Calculated properties

BEEF-vdW run on Sr2Pd6CuAg3 (space group P-6m2) finished: atomic volume = 20.4 A^3/atom
BEEF-vdW run on spinel GeCu2O4 (space group I41/amd), Se substitutional on Cu, 1-in-8 replacement (remark: not the ground state; doubtful: the moment doesn't fit the electron count, so bands are partly filled on this k-mesh) finished: net μ_spin per cell = 6.848 μB, max. atomic spin moment ms = 0.587 μB
r2SCAN+D3(BJ)-ATM run on MgSc2Al9 (space group P4/mmm), neutral Sc-on-Mg antisite, 48-atom cell, from the pure elements finished: defect formation enthalpy ΔHf = -2.11 eV
SevenNet-l3i5 (machine-learned potential) run on Zr4CuAs (space group P4/mcc), Li substitutional on Cu, 1-in-4 replacement finished: ΔE_sub = 0.77 eV
DFT-r2SCAN run on Mg6Pt2Ag (10-10) (space group P-3m1), 11.9 Å thick layer finished: mean nearest-neighbour distance = 2.674 angstrom, slab thickness d between the centres of the outermost atoms = 11.26 angstrom, minimum interatomic distance = 2.548 angstrom
DFT-r2SCAN run on In2SeS, sheet (remark: doubtful) finished: hole effective mass (harmonic mean over directions) = 4.051 m_0
optB86b-vdW run on Ga2GeSe (space group I-42d) (remark: doubtful: it includes the strain energy of another functional's geometry) finished: formation energy = -0.28 eV per atom
DFT-HSE06 run on In3AlPAs3 (space group Pm), neutral interstitial Al, calculated in a cell of 32 atoms finished: calculated widest band gap in the vicinity of the Fermi level = 0.734 eV, calculated electronic gap between occupied and empty levels = 0.000 eV
PET-MAD-S 1.6 (machine-learned potential) run on PtPd5As (space group P4/mmm), neutral Pd vacancy (11-fold site), 28-atom cell, from the pure elements finished: defect formation enthalpy ΔHf = 1.19 eV
r2SCAN+SOC run on Ac2S2Te (space group P-3m1), (10-11) surface, 11.1 Å film finished: conduction band minimum below the vacuum level = 1.45 eV
DFT-HSE06 run on Ti3Au4Al (100) (space group I4/mmm), 4.4 Å thick layer (remark: doubtful) finished: work function = 4.32 eV
r2SCAN+D3(BJ) run on CaBiSe2F (space group P4/nmm) finished: a = 4.031 angstrom, lattice constant c = 14.46 angstrom, ρ_calc = 6.019 g/cm3, mean nearest-neighbour distance = 2.589 angstrom, average distance between Bi and its 5 nearest neighbours = 2.856 angstrom
DFT-HSE06 run on CuBO2 (space group I-42d), (110) surface, 15.2 Å film finished: valence band maximum below the vacuum level = 5.77 eV
DFT-r2SCAN run on LuWO4Cl (space group P-1), neutral Lu interstitial, 28-atom cell, from the pure elements (remark: doubtful: it includes the strain energy of another functional's geometry) finished: defect formation enthalpy ΔHf = -1.58 eV
EV93 run on Tl2HfSe3 (space group P21/m) finished: calculated smallest valence-to-conduction band gap at the same k-point = 0.959 eV
PBEsol+DMFT run on Zr3V2Ag (space group P4/mmm) finished: largest long-lived d-shell local moment in the paramagnetic state = 1.168 μB, largest instantaneous d-shell moment m_inst = 2.210 μB, mass enhancement factor = 1.873
DFT-r2SCAN run on CuAl2-type Ta2Ni (space group I4/mcm) finished: electronic density of states near the Fermi level (within about 0.4 eV) = 0.839 states/eV per atom
DFT-HSE06 run on Ti2IrNiCu2Al2 (space group P-4m2), Zn substitutional on Cu (site 1 of 2), 1-in-8 replacement finished: electronic density of states near the Fermi level (within about 0.4 eV) = 0.416 states/eV per atom
DFT-r2SCAN run on Hg4S3Se (space group P3m1), Sb substitutional on Se (site 2 of 2), 1-in-6 replacement (remark: doubtful: the moment doesn't fit the electron count, so bands are partly filled on this k-mesh) finished: net μ_spin per cell = 0.757 μB, max. atomic spin moment ms = 0.150 μB
BEEF-vdW run on CaPtAl (010) (space group Pbcm), 3.8 Å thick layer (remark: doubtful: it includes the strain energy of another functional's geometry) finished: surface energy γ = 1.18 J/m²
DFT-r2SCAN run on W2MoVO8 (010) (space group Cmm2), 3.4 Å thick layer (remark: doubtful) finished: mean nearest-neighbour distance = 1.895 angstrom, slab thickness d between the centres of the outermost atoms = 2.605 angstrom, minimum interatomic distance = 1.847 angstrom
PBEsol+D3 run on LaBi3In4O12 (space group Pm) (remark: doubtful: it includes the strain energy of another functional's geometry) finished: formation energy = -1.79 eV per atom
DFT-r2SCAN run on CoGa2Al6 (001) (space group Immm), 6.2 Å thick layer finished: work function = 4.47 eV
DFT-HSE06 run on Ag2SnSSe2 (space group Cm), Hg substituting for Ag, 1 in 12 (remark: doubtful: it includes the strain energy of another functional's geometry) finished: ΔE_sub = 0.89 eV